Computed values

According to r2SCAN ΔSCF on r2SCAN+rVV10 geometries, a C atom (in CHO; bonded to H and O, and to O of the surface) of reacted HCHO (split into CHO (on Ir and O) and H (on Ir)) on Ir(111), with a quarter layer of O in fcc hollows (2×2) (coverage 0.98 per nm²) (remark: other products may be lower) has a C 1s binding energy (referenced to the Fermi level, calibrated to one measured line) of 286.99 eV.

According to PBEsol ΔSCF on r2SCAN+rVV10 geometries, a C atom (in C6H13S; bonded to 2 H, C and S) of reacted HexSH (split into C6H13S (on W) and H (on W)) on pristine W(110) (0.88 nm⁻² coverage) (remark: its lab check passed, but had no case like this; other products may be lower) has a C 1s binding energy (referenced to the Fermi level, calibrated to one measured line) of 284.92 eV.

At the PBEsol ΔSCF on r2SCAN+rVV10 geometries level, a C atom (in C12H31N4W; bonded to 3 H and C; one of 6 alike) of reacted W(NtBu)2(NMe2)2 (turned into C12H31N4W (with H from the slab, on O)) on amorphous Al2O3 with 7.2 OH groups/nm² (0.45 nm⁻² coverage) (remark: its lab check passed, but had no case like this; one small patch, and a learned potential made the glass; the surface is metastable, as it has a lower form; other products may be lower) shows a C 1s binding energy (referenced to the vacuum level of the adsorbate-free surface, calibrated to one measured line) of 290.23 eV.

At the r2SCAN ΔSCF on r2SCAN+rVV10 geometries level, a C atom (bonded to 3 H and C; one of 3 alike) of intact adsorbed (2,4-dimethylpentadienyl)(ethylcyclopentadienyl)ruthenium on pristine Mo(110) (0.89 nm⁻² coverage) (remark: its lab check passed, but had no case like this; partly dissociated, with a bond stretched by over 18%; the hole is probably overscreened in this small cell; a charge-transfer final state, so the main line may lie higher) shows a C 1s binding energy (referenced to the Fermi level, calibrated to one measured line) of 285.94 eV.

According to r2SCAN ΔSCF on r2SCAN+rVV10 geometries, a C atom (in C9H17N2O3Zr; bonded to 3 H and N; one of 3 alike) of the adsorbed product of the step O-Zr(C5H5)(NMe2)2* + O3 → O-Zr(C5H5)(NMe2)(NMeCH2-OOOH)* (earlier: ZrCp(NMe2)3 binds at O-H and loses NMe2 as HNMe2) on α-cristobalite SiO2(101) with 4.9 single silanols per nm² (coverage 0.61 per nm²) (remark: its lab check passed, but had no case like this; the product may have lower forms) has a C 1s binding energy (referenced to the vacuum level of the adsorbate-free surface, calibrated to one measured line) of 291.12 eV.

At the HSE06 ΔSCF on r2SCAN+rVV10 geometries level, a C atom (in C2H4O2; bonded to 2 O and C, and to Ge of the surface) of reacted acetic acid (inserted into a surface Ge-Si bond) on Si0.5Ge0.5(100), with OH on each dimer's Si and H on its Ge, on alternate sides of the row (coverage 0.82 per nm²) (remark: one random arrangement of the alloy; other products may be lower) shows a C 1s binding energy (referenced to the vacuum level of the adsorbate-free surface, calibrated to one measured line) of 291.88 eV.

According to r2SCAN ΔSCF on r2SCAN+rVV10 geometries, a C atom (bonded to H, 2 C and Y; C-C 1.41 to 1.42 Å, C-Y 2.65 Å; one of 6 alike) of gaseous tris(methylcyclopentadienyl)yttrium (Y(MeCp)3) (free gas-phase molecule) (remark: its lab check passed, but lacked some of these elements) has a C 1s ionization potential (IP, relative to vacuum, aligned to one experimental line) of 289.42 eV, a C 1s BE shift from C with 4 bonded H neighbors in CH4 vapor of -1.42 eV, an initial-state part of BE(C 1s) − BE(1s of C bonded to 4 H in CH4 gas) of 0.37 eV and a core-hole screening part of the C 1s CLS relative to C coordinated to 4 H in an isolated CH4 molecule of -1.79 eV.

At the PBEsol ΔSCF on r2SCAN+rVV10 geometries level, a C atom (bonded to 3 H and O) of intact adsorbed SiMe3(OMe) on amorphous HfO2 with 6.7 OH groups/nm² (0.84 nm⁻² coverage) (remark: its lab check passed, but had no case like this; one small patch, and a learned potential made the glass) shows a C 1s binding energy (referenced to the vacuum level of the adsorbate-free surface, calibrated to one measured line) of 291.00 eV.

At the RPBE ΔSCF on r2SCAN+rVV10 geometries level, a C atom (bonded to 3 H and Si; one of 3 alike) of intact adsorbed SiMe3(OH) on uncovered (111) face of CoSi2 with a terminal silicon–cobalt–silicon trilayer (0.91 nm⁻² coverage) (remark: its lab check passed, but had no case like this; the hole is probably overscreened in this small cell) shows a C 1s binding energy (referenced to the Fermi level, calibrated to one measured line) of 284.70 eV.

At the PBEsol ΔSCF on r2SCAN+rVV10 geometries level, a C atom (in C2H6Ga; bonded to 3 H and Ga; one of 2 alike) of the adsorbed product of the step Si-H* + GaMe3 → Si-GaMe2* + CH4 on H–Si(100)(2×1) with one Si–H bond per dimer atom (0.85 nm⁻² coverage) (remark: its lab check passed, but had no case like this; the product may have lower forms) shows a C 1s binding energy (referenced to the vacuum level of the adsorbate-free surface, calibrated to one measured line) of 288.63 eV.

According to PBEsol ΔSCF on r2SCAN+rVV10 geometries, a C atom (bonded to H and 2 N; C-N 1.33 to 1.35 Å) of intact adsorbed 1,2,4-triazole on bare TiN(100) (coverage 0.86 per nm²) (remark: its lab check passed, but had no case like this) has a C 1s binding energy (referenced to the Fermi level, calibrated to one measured line) of 286.47 eV.

According to r2SCAN ΔSCF on r2SCAN+rVV10 geometries, a C atom (bonded to 3 C and Ru; one of 2 alike) of intact adsorbed Ru(EtCp)2 on bare a-InGaZnO4 (0.86 nm⁻² coverage) (remark: its lab check passed, but had no case like this; one small patch, and a learned potential made the glass; a bond of the surface opens) has a C 1s binding energy (referenced to the vacuum level of the adsorbate-free surface, calibrated to one measured line) of 291.35 eV.

At the PBEsol ΔSCF on r2SCAN+rVV10 geometries level, a C atom (bonded to 3 H and Si; one of 3 alike) of intact adsorbed SiMe3(OEt) on pristine Ru(0001) (0.99 nm⁻² coverage) (remark: its lab check passed, but had no case like this; at best metastable, as a reacted form is lower; the hole is probably overscreened in this small cell; a charge-transfer final state, so the main line may lie higher) shows a C 1s binding energy (referenced to the Fermi level, calibrated to one measured line) of 285.02 eV.

At the r2SCAN ΔSCF on r2SCAN+rVV10 geometries level, a C atom (bonded to H, N and 2 C; C-N 1.47 Å, C-C 1.52 Å) of gaseous 1,3-diisopropyltriazene (Htriaz) (free gas-phase molecule) shows a C 1s ionization potential (IP, relative to vacuum, aligned to one experimental line) of 290.94 eV, a C 1s BE shift from C with 4 bonded H neighbors in CH4 vapor of 0.10 eV, an initial-state part of BE(C 1s) − BE(1s of C bonded to 4 H in CH4 gas) of 1.22 eV and a core-hole screening part of the C 1s CLS relative to C coordinated to 4 H in an isolated CH4 molecule of -1.12 eV.

At the PBEsol ΔSCF on r2SCAN+rVV10 geometries level, a C atom (in C5H13O2Si; bonded to 3 H and C) of the adsorbed product of the step N-H* + Si(nPr)(OMe)3 → N-Si(nPr)(OMe)2* + MeOH on β-Si3N4(0001) with 6.0 NH2 and 6.0 NH per nm² (coverage 0.67 per nm²) (remark: its lab check passed, but had no case like this; the product may have lower forms) shows a C 1s binding energy (referenced to the vacuum level of the adsorbate-free surface, calibrated to one measured line) of 289.40 eV.

According to PBEsol ΔSCF on r2SCAN+rVV10 geometries, a C atom (in C5H16NSi, which has no bond to the surface; bonded to 3 H and Si; C-Si 1.86 Å) of reacted SiMe3(NMe2) (turned into C5H16NSi (with H from the slab, with no bond to the surface)) on hydroxylated anatase TiO2(001), with 4.7 terminal OH per nm² (coverage 0.78 per nm²) (remark: its lab check passed, but had no case like this; the real surface's full reconstruction is left out; other products may be lower) has a C 1s binding energy (referenced to the vacuum level of the adsorbate-free surface, calibrated to one measured line) of 291.03 eV.

At the RPBE ΔSCF on r2SCAN+rVV10 geometries level, a C atom (in CH3O2S; bonded to 3 H and S) of reacted MeSO3H (split into CH3O2S (on Co) and OH (on Co)) on bare Co(0001) (coverage 1.19 per nm²) (remark: its lab check passed, but had no case like this; other products may be lower) shows a C 1s binding energy (referenced to the Fermi level, calibrated to one measured line) of 285.17 eV.

According to RPBE ΔSCF on r2SCAN+rVV10 geometries, a C atom (bonded to O and 3 C; C-O 1.41 Å, C-C 1.53 to 1.56 Å) of gaseous bis(1-dimethylamino-2-methyl-2-propoxo)germanium (Ge(dmamp)2) (free gas-phase molecule) has a C 1s ionization potential (IP, relative to vacuum, aligned to one experimental line) of 291.17 eV and a C 1s BE shift from C with 4 bonded H neighbors in CH4 vapor of 0.33 eV.

At the RPBE ΔSCF on r2SCAN+rVV10 geometries level, a C atom (bonded to 3 H and N; one of 4 alike) of intact adsorbed SiMe2(NMe2)2 on pristine Rh(111) (1.01 nm⁻² coverage) (remark: its lab check passed, but had no case like this) shows a C 1s binding energy (referenced to the Fermi level, calibrated to one measured line) of 285.63 eV.

At the PBEsol ΔSCF on r2SCAN+rVV10 geometries level, a C atom (in C10H10Ru; bonded to H and 2 C, and to Si of the surface) of reacted RuCp2 (rearranged) on clean NiSi(010) (Pnma setting, b the shortest axis) (0.89 nm⁻² coverage) (remark: its lab check passed, but had no case like this; the thin slab distorts; the surface is metastable, as it has a lower form; other products may be lower) shows a C 1s binding energy (referenced to the Fermi level, calibrated to one measured line) of 284.55 eV.

According to r2SCAN ΔSCF on r2SCAN+rVV10 geometries, a C atom (bonded to 2 H, O and C) of intact adsorbed EtOH on ZrO2(-111) (monoclinic, hydroxylated, bridging OH at 4.5 nm⁻²) (0.75 nm⁻² coverage) (remark: its lab check passed, but had no case like this; a bond of the surface opens) has a C 1s binding energy (referenced to the vacuum level of the adsorbate-free surface, calibrated to one measured line) of 291.24 eV.

At the PBEsol ΔSCF on r2SCAN+rVV10 geometries level, a C atom (bonded to 3 H and C; one of 3 alike) of gaseous dicobalt hexacarbonyl tert-butylacetylene (CCTBA) (isolated molecule) shows a C 1s ionization potential (IP, relative to vacuum, aligned to one experimental line) of 290.53 eV and a C 1s BE shift from C with 4 bonded H neighbors in CH4 vapor of -0.31 eV.

At the RPBE ΔSCF on r2SCAN+rVV10 geometries level, a C atom (bonded to 3 H and N; one of 2 alike) of intact adsorbed HNMe2 on clean NiAl(110) (1.08 nm⁻² coverage) (remark: its lab check passed, but had no case like this; the hole is probably overscreened in this small cell) shows a C 1s binding energy (referenced to the Fermi level, calibrated to one measured line) of 286.07 eV.

According to HSE06 ΔSCF on r2SCAN+rVV10 geometries, a C atom (bonded to O and 2 C; C-O 1.25 Å, C-C 1.43 to 1.53 Å) of gaseous 2,2,6,6-tetramethyl-3,5-heptanedione (enol) (Hthd) (free gas-phase molecule) has a C 1s ionization potential (IP, relative to vacuum, aligned to one experimental line) of 292.54 eV and a C 1s BE shift from C with 4 bonded H neighbors in CH4 vapor of 1.70 eV.